According to r²SCAN, a neutral As vacancy in AuSiAs [P1] (36-atom cell, from the pure elements) has a ΔEf of 2.85 eV. At the PBEsol level, a neutral Hf-site vacancy in Heusler HfCo2Al (32-atom cell, from the pure elements) shows a ΔEf of 4.12 eV. According to PBEsol, a neutral Sr-site vacancy in Sr2YAsO6 [No. 148] (30-atom cell, from the pure elements) has a ΔEf of 8.77 eV. According to mBEEF, a neutral Ga vacancy in VMnGa [I4mm] (27-atom cell, from the pure elements) (remark: doubtful: it includes the strain energy of another functional's geometry) has a ΔEf of 2.59 eV. At the MACE-MPA-0+D3(BJ) (machine-learned potential) level, neutral antisite In on the As sublattice (site 3 of 3) in In6P2As3Sb [No. 5] (36-atom cell, from the pure elements) shows a ΔEf of 1.45 eV. At the r2SCAN-L level, a neutral Na vacancy (site 2 of 3) in Na3HgF6 [R3] (30-atom cell, from the pure elements) (remark: doubtful: it includes the strain energy of another functional's geometry) shows a ΔEf of 6.30 eV. At the N12 level, a neutral Ti-site vacancy (15-fold site) in Ti3AlO (titanium aluminum oxide) [No. 63] (30-atom cell, from the pure elements) (remark: doubtful: it includes the strain energy of another functional's geometry) shows a ΔEf of 2.47 eV. According to OFR2, neutral antisite In on the Ga sublattice (next to 1 P and 3 Sb) in In2Ga2PSb3 [No. 156] (32-atom cell, from the pure elements) (remark: doubtful: it includes the strain energy of another functional's geometry) has a ΔEf of 0.10 eV. According to PBEsol+D3(BJ), the neutral N self-interstitial in zinc-blende gallium mononitride [No. 216] (32-atom cell, Ga-rich) (remark: doubtful: it includes the strain energy of another functional's geometry) has a ΔEf of 6.10 eV. According to PBEsol, a neutral F-site vacancy (site 2 of 6) in Ag3SbF12 [No. 2] (32-atom cell, from the pure elements) has a ΔEf of 1.85 eV. According to PBEsol, a neutral O vacancy (next to 1 Fe) in Sr4RuFeO8 [Cmmm] (28-atom cell, from the pure elements) (remark: doubtful) has a ΔEf of 3.18 eV. According to MACE-MPA-0 (machine-learned potential), a neutral Pt interstitial in Pt2Au13 [P-1] (30-atom cell, Pt-rich) has a ΔEf of 3.43 eV. At the r2SCAN-L level, a neutral S-site vacancy in HfTiS2Se2 [No. 12] (36-atom cell, from the pure elements) (remark: doubtful: it includes the strain energy of another functional's geometry) shows a ΔEf of 2.99 eV. At the PET-OMat-S (machine-learned potential) level, a neutral Fe-site vacancy in FePd7 intermetallic [No. 225] (32-atom cell, Fe-rich) shows a ΔEf of 1.24 eV. According to WC, neutral antisite Ta on the As sublattice (next to 4 As, 4 Ta and 1 V) in TaVSi2As2 [No. 99] (24-atom cell, from the pure elements) (remark: doubtful: it includes the strain energy of another functional's geometry) has a ΔEf of 3.02 eV. According to r2SCAN+rVV10, neutral interstitial C in Mo4Co3 intermetallic [No. 65] (28-atom cell, Co-rich) has a ΔEf of 0.96 eV. At the HSE06+D3(BJ) level, the neutral Sn self-interstitial in Hf2SnSe5Te [No. 8] (27-atom cell, from the pure elements) (remark: doubtful: it includes the strain energy of another functional's geometry) shows a ΔEf of -0.19 eV. At the r2SCAN+SOC level, a neutral Zr-site vacancy in ZrMoSi4C6 [No. 25] (48-atom cell, from the pure elements) (remark: doubtful: it includes the strain energy of another functional's geometry) shows a ΔEf of 2.93 eV. According to PBEsol, a neutral Cs-site vacancy in ordered Cs0.5Rb0.5S [No. 44] (32-atom cell, from the pure elements) has a ΔEf of 2.76 eV. At the r²SCAN level, a neutral Ca-site vacancy in Ca2Ir2Al3 intermetallic [No. 12] (28-atom cell, from the pure elements) shows a ΔEf of 2.92 eV. At the PET-OMAD-S (machine-learned potential) level, a neutral Hf-site vacancy in HfZr3N (hafnium zirconium nitride) [No. 221] (40-atom cell, from the pure elements) shows a ΔEf of 1.80 eV. According to HSE06, a neutral Ti vacancy in Ba2Ti2O5 [P4/mmm] (36-atom cell, from the pure elements) (remark: doubtful: it includes the strain energy of another functional's geometry) has a ΔEf of 2.52 eV. At the PBEsol level, a neutral Y vacancy (6-fold site) in Y4ZnN3 [P63/mmc] (48-atom cell, from the pure elements) shows a ΔEf of 4.95 eV. At the r²SCAN level, a neutral Ge-site vacancy (next to 1 C) in Ge3SiC [No. 12] (30-atom cell, from the pure elements) shows a ΔEf of 1.65 eV.